DFT results

Crystal  Symmetry  Case  Method  Remark  Calculated band gap [eV]
Mn3Co5Ni2 intermetallic  P4/mmm  -  r²SCAN  not the ground state  0.00
LaRhPdSbAs (100)  P4/nmm  13.4 Å thick  HSE  -  0.00
SrNi2In2 intermetallic  C2/m  (001) facet, 9.6 Å thick  HISS  -  0.00
Nb5Cu  P4/mmm  (110) surface, 4.7 Å film  r2SCAN+SOC  -  0.00
PtAgCu2  P4/mmm  (110) surface, 5.9 Å film  r2SCAN+SOC  -  0.00
ZrSnS3Se  Cm  -  rVV10  -  0.00
Sc2CuS (scandium copper sulfide)  Cmcm  -  HSE  -  0.00
HfV6Sn6 intermetallic  P6/mmm  -  r2SCAN+rVV10+SOC  -  0.00
GdScO3 (gadolinium scandium oxide)  P2_1/m  (001) facet, 12.0 Å thick  r²SCAN  -  3.90
Ga2GeBi (110)  I-42d  4.2 Å thick  GGA-PBEsol  -  0.00
IrCuO3 (iridium copper oxide)  C2/m  -  DFT-LDA  -  0.00
La2PtCuGe4 (lanthanum platinum copper germanide)  Amm2  (010) facet, 6.5 Å thick  HSE  -  0.00